{"formula": "ZrSn2O6", "sg": "P-31m", "xc": "AFQMC on cohesion (with the RPA's size correction)", "AFQMC atomization energy per atom [eV/atom]": 5.705, "proportion of the cohesion energy arising from correlation effects [%]": 40}